{"formula": "WC", "sg": "P-6m2", "case": "WC-type structure, in shear on (11-22) along [11-2-3], other stresses relaxed", "xc": "r2SCAN", "strain energy at 1.4% shear strain [meV per atom]": 2.1, "strain energy at 3.5% shear strain [meV per atom]": 12.9, "strain energy at 7% shear strain [meV per atom]": 50.3, "strain energy at 10.5% shear strain [meV per atom]": 110.1, "strain energy at 14% shear strain [meV per atom]": 190.1, "strain energy at 17.5% shear strain [meV per atom]": 287.6}
{"formula": "(101) surface of α-cristobalite SiO2 with 4.9 Q³ silanols/nm²", "case": "band of the Mo-O stretch of OH bonded to Mo (mixed with the torsion of OH bonded to Mo; 2 modes per cell) at the reacting site after the step O-MoOCl3* + H2O → O-MoOCl2(OH)* + HCl (earlier: MoOCl4 binds at O-H and loses Cl as HCl), A_cell = 1.6 nm²", "xc": "PBEsol", "remark": "such values missed their lab check in r2SCAN+rVV10; the product may have lower forms; less sure, as it couples to atoms that were held", "intensity-weighted mean harmonic frequency [cm⁻¹]": 784}
{"formula": "amorphous mixed oxide of indium, gallium and zinc in the atomic proportions 10:1:1", "case": "O atom (bonded to 3 In; 3.95 Å from the defect) at interstitial H (charge -1; as a hydroxyl; nearest metals Ga at 2.7 Å, Zn at 2.7 Å, In at 2.8 Å, In at 3.0 Å and In at 3.2 Å)", "xc": "r2SCAN", "remark": "such values missed their lab check; a learned potential made the glass; it may ionize in a larger cell; metals trap two of the electrons, and in HSE06 such forms are almost never as stable as charge +1; includes a lasting rearrangement of the glass", "C_Q(¹⁷O) [MHz]": 4.67, "η (EFG)": 0.53}
{"formula": "single B adatom on clean NiSi(010) (Pnma setting with b as the shortest axis)", "xc": "RPBE", "remark": "the same calculation in r2SCAN+rVV10 missed its lab check on barriers; it lies within the top layers, so is no ordinary adatom; probably depends on the cell's size; the thin slab distorts; the surface is metastable, as it has a lower form", "activation energy for adatom hopping along the easiest direction [eV]": 0.977, "surface migration energy by the hopping mechanism, second easiest direction [eV]": 1.194}
{"formula": "reaction Ir(C2H4)2(acac)* → Ir(C2H4)2* + acac* on Ir(111) precovered with 5.6 CO per nm²", "case": "1.61 nm² cell, acac: acetylacetonate", "xc": "rev-vdW-DF2", "remark": "DFT didn't follow the whole path", "breaking Ir-O bond distance at the TS [Å]": 2.21, "modulus of the imaginary harmonic frequency of the transition structure on a rigid slab [cm⁻¹]": 117, "net Bader charge of the adsorbate at the transition state [e]": 0.04, "ZPE correction to Ea,fwd [eV]": -0.04}
{"formula": "zincblende ZnSe", "case": "Se_{Zn} defect, charge 0, atom: Se with 3 Se at 2.56 Å, part of the defect", "xc": "r2SCAN", "ground-state partial charge on selenium from Bader analysis [e]": 0.11, "change in Se Bader charge relative to the perfect crystal [e]": 0.91}
{"formula": "GeTe", "sg": "R3m", "case": "polar rhombohedral structure, in hydrostatic tension", "xc": "RPBE", "remark": "not checked against measurements; the functionals may not fail in the same way", "ideal strength under isotropic triaxial tension (first maximum of the Cauchy stress) [GPa]": 0.91, "mean linear engineering strain corresponding to the ideal strength [%]": 3}
{"formula": "SiCl4* → SiCl3* + Cl* on a RuSi(110) slab (CsCl type, Ru/Si-terminated) with a preadsorbed O coverage of 12.3 nm⁻²", "case": "lateral cell area: 0.97 nm²", "xc": "harmonic transition-state theory on rev-vdW-DF2", "remark": "this method missed its lab check on clean surfaces' barriers; the layer has a lower arrangement that the search missed; the surface itself rearranges; counts from the reactant's rearranged layer; the search may have missed a lower arrangement of the layer; may include a further rebuilding of the surface; only an estimate, as no saddle converged; may be too fast, as any rise to the separated fragments isn't counted; DFT didn't follow the whole path", "log10 of the unblocked reaction probability per gas-surface encounter at 300 °C (no blocking by the layer)": -18.0}
{"formula": "Si2N2O", "case": "N PKA, sinoite-type, c < b < a setting, 3-coordinated by Si, 200-atom cell, T = 0 K, PKA direction ~3° from [-100], 76° from the closest bond direction, passing 0.2 Å from the N atom 3.9 Å ahead", "xc": "r²SCAN molecular dynamics", "remark": "not checked against measurements", "E_stored (relaxed defects, E_PKA = 18.8 eV) [eV]": 8.21, "E_stored (relaxed defects, E_PKA = 20.6 eV) [eV]": 8.21}
{"formula": "Sn on the Si site near the interface of Si4O5N2 on Si(001)", "case": "mixed N/O coordination (1 N, 3 O), 1.2 Å inside a-Si4O5N2 from interface 2", "xc": "HSE06", "remark": "one site in one model; one charge is only metastable; includes a wider rearrangement of the stack; this method missed its lab check", "0/-2 trap level above the valence band edge of amorphous Si4O5N2 [eV]": 4.13, "CTL (0/-2) depth below the a-Si4O5N2 CBM [eV]": 1.87}
{"formula": "monoclinic ZrO2", "sg": "P21/c", "case": "H on O's site, threefold O site, charge -1, no free-carrier scattering, 1e20 defects/cm³", "xc": "HSE06 (partly with r²SCAN force constants) + T-matrix and Boltzmann transport", "remark": "the same calculation in r2SCAN missed its lab check on dopants that give free carriers; the defect's scattering is probably a little low; the change in the bonds probably reaches beyond the atoms calculated; the host's anharmonic force constants fit less well than usual", "⟨τph-def⁻¹⟩ at 1.5 THz [ns⁻¹]": 2.4, "⟨τph-def⁻¹⟩ at 2 THz [ns⁻¹]": 8.6, "⟨τph-def⁻¹⟩ at 3 THz [ns⁻¹]": 64, "⟨τph-def⁻¹⟩ at 4 THz [ns⁻¹]": 110, "⟨τph-def⁻¹⟩ at 6 THz [ns⁻¹]": 100, "⟨τph-def⁻¹⟩ at 8 THz [ns⁻¹]": 110}
{"formula": "reaction of OH⁻(aq) with the low-k SiOCH model cluster Si(OH)3-CH3 that cleaves the Si–C bond", "case": "2 additional explicit H₂O, etchant at 1 mol L⁻¹, associative reaction path", "xc": "PBE0-D3(BJ)/SMD//B3LYP-D4", "remark": "this method missed its lab check", "free energy of the pre-reaction complex with respect to the isolated reactants at 25 °C [kJ/mol]": -9.5, "G_rel of the 1st TS (forming Si–O bond, 25 °C, zero at separated reactants) [kJ/mol]": 43.0, "relative Gibbs energy of the intermediate adduct (25 °C, separated reactants taken as zero) [kJ/mol]": 32.4, "G(TS2) − ΣG(isolated reactants) for Si–C bond breaking with H transfer at 25 °C [kJ/mol]": 117.3, "relative Gibbs energy of the post-reaction complex (25 °C, separated reactants as zero) [kJ/mol]": -92.8}
{"formula": "H interstitial near the Ge(001) interface with GeO2", "case": "distance to interface 1 = 5.0 Å, in a-GeO2, CN(O) = 1 at q = +1, CN(O) = 1 at q = -1", "xc": "HSE06", "remark": "one site in one model; includes a wider rearrangement of the stack; the H stays a proton, with its electrons on the stack's own atoms; not converged with the cell's size; its depth differs with its charge; this method missed its lab check", "+1/-1 trap level above the germanium valence band edge [eV]": 0.41, "E_CBM(Ge) − ε(+1/-1) [eV]": 0.26, "+1/-1 trap level above the valence band edge of amorphous GeO2 [eV]": 3.81, "CTL (+1/-1) depth below the a-GeO2 CBM [eV]": 1.37}
{"formula": "CH3CCH(ads) on Ni2Al3(10-11) with Al termination", "xc": "r²SCAN+rVV10//rev-vdW-DF2", "remark": "the same calculation in rev-vdW-DF2 missed its lab check", "surface binding energy of the adsorbate, Eb (negative if bound) [eV]": -2.80, "formation energy referenced to gas-phase CH4 and H2 [eV]": 2.51}
{"formula": "gas-phase dissociative ionization e⁻ + PH(NEtMe)2 → PH(NEtMe) + NEtMe⁺ (rearranged) + 2 e⁻", "xc": "B2GP-PLYP-D3(BJ)//ωB97X-D3(BJ)", "remark": "not checked against measurements", "thermodynamic threshold energy at 0 K [eV]": 7.97}
{"formula": "gaseous La(NMe2)3", "case": "name: tris(dimethylamido)lanthanum", "xc": "ωB97M-V//ωB97X-D3(BJ)", "proportion of La 6s character in the extra electron's orbital in the optimised anion structure [%]": 43, "proportion of La 5d character in the extra electron's orbital in the optimised anion structure [%]": 18, "portion of the geometry-optimised anion's extra-electron orbital falling outside the shells occupied in the free atoms [%]": 34, "root-mean-square orbital radius r_rms of the excess electron (relaxed anion) [Å]": 3.4}
{"formula": "polar Pca2₁ phase of Hf0.5Zr0.5O2 with 12.5 cat.% Ti", "case": "(111) film, in-plane biaxial strain +2%, a single quasi-random Hf14Zr14Ti4O64 configuration, best (lowest) unconstrained path found for reversing P in 32 f.u.", "xc": "r²SCAN+rVV10", "volume per cation site (TS) [Å3]": 33.76, "theoretical energy gap (at the transition state) [eV]": 3.60}
{"formula": "shorted metal-ferroelectric-metal structure of Pca2_1 Hf0.5Zr0.5O2(001) with Mo(110) as top and bottom electrodes", "case": "film 8 cation planes thick, ordered alloying, bcc Mo at the film's in-plane lattice constant, sharp monodomain, cubic fluorite reference for P, W monolayer substituting the top electrode's film-side first plane, polarization pointing from the top interface toward the bottom", "xc": "LDA on r²SCAN+rVV10 geometries", "remark": "the same calculation in HSE06 missed its lab check", "electron Schottky barrier height with polarization pointing away from the interface [eV]": 1.22, "EC − EF at the interface that the polarisation points towards [eV]": 1.30, "depth of the valence-band maximum below the electrode Fermi level (P away from the interface) [eV]": 2.76, "hole injection barrier at the electrode to which the polarization points [eV]": 2.68}
{"formula": "HfZrO4", "sg": "P-1", "case": "As on O's site, an ordered alloy, on the 2i site with 1 Hf + 2 Zr + 1 O neighbours at a mean 2.20 Å, in the growth that favours it most, with chemical potentials relative to the elements of 0 eV for As and -4.18 eV for O", "xc": "r²SCAN with HSE06 band edges", "remark": "an unsure finite-size correction; not checked against measurements", "defect formation energy at the valence band maximum (q = +7) [eV]": -9.74, "defect formation energy at the valence band maximum (q = +6) [eV]": -7.88}
{"formula": "the aqueous cleavage of the Ge-Si bond of Ge(SiH3)2(OH)-SiH3 (a cluster model of SiGe) by water (helped by H3PO4)", "case": "3 further explicit waters, etchant at 1 mol/L, direct path with no adduct", "xc": "LC-ωPBE-D3(BJ)/SMD//B3LYP-D4", "remark": "this method missed its lab check; ωB97M-V's barriers for Ge and SiGe are far above those from measured etch rates", "activation free energy at 25 °C (largest rise from the reactants or any earlier minimum) [kJ/mol]": 177.9, "log10 of the pseudo-first-order Eyring rate constant per bond in s⁻¹ at 25 °C and 1 mol/L etchant": -18.4}
{"formula": "Al(dmap)Cl2 adsorbed on Al-terminated NiAl(100)", "case": "dmap: 1-dimethylamino-2-propoxide", "xc": "RPBE//rev-vdW-DF2", "remark": "the same calculation in rev-vdW-DF2 missed its lab check on binding energies", "adsorption Gibbs free energy ΔG_ads(T, p) at T = 200 °C and p = 10 Pa, harmonic approximation [eV]": 0.44, "adsorption Gibbs free energy ΔG_ads(T, p) at T = 300 °C and p = 10 Pa, harmonic approximation [eV]": 0.74, "adsorption Gibbs free energy ΔG_ads(T, p) at T = 400 °C and p = 10 Pa, harmonic approximation [eV]": 1.03}
{"formula": "ordered Mg0.5Zn0.5Se", "sg": "P-4m2", "case": "P_{Mg} defect, ordered alloy", "xc": "r²SCAN+rVV10", "d_min(P–Se), q = +3 [Å]": 2.26, "off-center displacement of P (charge state +3) [Å]": 0.01, "d_min(P–Se), q = 0 [Å]": 2.41, "off-center displacement of P (charge state 0) [Å]": 1.11, "d_min(P–Se), q = -1 [Å]": 2.43, "off-center displacement of P (charge state -1) [Å]": 0.92}
{"formula": "(V_N + 2H) defect near the interface of Si2N2O with the Si(001) substrate", "case": "0.2 Å on the silicon side of interface no. 1", "xc": "HSE06", "remark": "one site in one model; the passivant doesn't stay bonded at the defect; the defect moves or rebonds away from this site", "total spin magnetization in charge state +2 [Bohr magnetons]": 1, "maximum Hirshfeld spin moment on a single atom (Si), charge state +2 [Bohr magnetons]": 0.49}
{"formula": "an adlayer of atomic C on Al-terminated D023-ZrAl3(110)", "case": "1.47 nm² cell", "xc": "RPBE//rev-vdW-DF2", "remark": "not checked against measurements; lies above a mixture of thinner and denser layers in rev-vdW-DF2", "E_form per adsorbate (mean, 2.0 nm⁻², reference states CH4(g), H2(g)) [eV]": 2.46}
{"formula": "monoclinic HfO2", "case": "Ba_{Hf}–Ta_{Hf} complex, charge -2, spin 1/2, about C1 symmetry, nucleus: O with 3 Hf at 2.02 to 2.40 Å, 1 O at 2.32 Å and 1 Ta at 2.35 Å, 2.35 Å from the atom with the most spin", "xc": "r²SCAN on HSE06 geometries", "remark": "in a test radical the isotropic part was over 25% off the all-electron value", "¹⁷O isotropic hyperfine coupling constant [MHz]": -3.10, "¹⁷O dipolar hyperfine coupling T (A∥ = a_iso + 2T) [MHz]": -2.82}
{"formula": "Rh(Me-amd)(CO)2 adsorbed on Rh(111) precovered with 5.1 C2H5 per nm²", "case": "1.57 nm² cell, Me-amd: N,N'-dimethylacetamidinate", "xc": "optB88-vdW//rev-vdW-DF2", "remark": "the same calculation in rev-vdW-DF2 missed its lab check on clean surfaces; a ligand is bound by another atom than usual", "surface binding energy of the adsorbate, Eb (negative if bound) [eV]": -1.58, "change in adsorption energy relative to the clean surface (positive = weaker binding) [eV]": 1.93}
{"formula": "beta-Ga2O3", "sg": "C2/m", "case": "K_{Ga} defect, Ga site type: 6 × O at mean 2.00 Å, spin polarization 0 μB at q = 0 and 1 μB at q = -1", "xc": "HSE06", "remark": "one charge is never the lowest (negative U)", "mass-weighted lattice relaxation ΔQ between the 0 and -1 charge states [amu^½ Å]": 4.91, "largest atom displacement on changing charge state, 0/-1 [Å]": 0.59}
{"formula": "gas-phase dissociation CrCp(CO)2(NO)⁻ → CrCp(CO)(NO)⁻ + CO", "xc": "ωB97M-V//ωB97X-D3(BJ)", "remark": "not checked against measurements; the double hybrid and the other functionals disagree; spin-contaminated", "dissociation energy at 0 K [eV]": 0.90}
{"formula": "bare TiN(100)", "case": "one impact of a neutral 50 eV Ar atom, incident along the normal, aimed at a point 0.1 Å from the middle of the widest gap between the top atoms, on a line that passes 1.40 Å from N at the top and 1.58 Å from N at the top, slab at 0 K, depths below the host's highest atom, negative above it", "xc": "r²SCAN molecular dynamics", "remark": "one trajectory, not a mean", "total kinetic energy of the slab atoms after 29.7 fs [eV]": 15.73, "total kinetic energy of the slab atoms after 94.5 fs [eV]": 10.99, "total kinetic energy of the slab atoms after 137.8 fs [eV]": 16.20, "total kinetic energy of the slab atoms after 159.8 fs [eV]": 19.41, "total kinetic energy of the slab atoms after 190.6 fs [eV]": 18.99, "total kinetic energy of the slab atoms after 232.2 fs [eV]": 15.15}
{"formula": "β-Si3N4(10-10) surface bearing 4.5 NH2 and 4.5 NH per nm², with adsorbed O3", "case": "coverage 0.76 per nm², reacted: split into NOH2 (with NH2 from the surface, unbound) and O2 (on Si), 1 O-O bond opened", "xc": "r²SCAN+rVV10", "remark": "not checked against measurements; other products may be lower", "reactive adsorption energy from the gas (negative if exothermic) [eV]": -1.53}
{"formula": "amorphous indium-zinc oxide (1:1 In:Zn)", "case": "O vacancy holding one H (charge -1; with two electrons trapped on metals)", "xc": "r2SCAN", "remark": "not checked against measurements; a learned potential made the glass; with the core hole its sign may differ; most sites may ionize in a larger cell; some sites aren't minima in HSE06; most sites are probably less stable than at charge +1", "1σ dispersion of the initial-state O 1s binding energy shift among 18 sites, averaged per site over O within 4 Å of the defect, relative to the same atoms without the defect [eV]": 0.08}
{"formula": "wurtzite GaN", "sg": "P63mc", "case": "Mg on Ga's site next to Mg on Ga's site, charge -1, spin 1/2, about Cs symmetry, nucleus: Ga with 4 N at 1.93 to 1.96 Å, 4.96 Å from the atom with the most spin, mean of 2 alike", "xc": "DD-PBE0 on HSE06 geometries", "⁶⁹Ga quadrupole coupling constant [MHz]": -5.67, "atomic spin population (Voronoi partitioning) [electrons]": 0.002}